First-principles data

AlIn2P3 (P21, no. 4), point defect V(In)^× (site 1 of 2), 24-atom cell; DFT (LDA); theoretical largest gap near E_F 0.970 eV; theoretical E_gap (HOMO-LUMO) 0.000 eV
Nb2In5, (100) film, about 10 Å thick, with Al for the outermost In; hybrid DFT (HSE06); electron work function 3.93 eV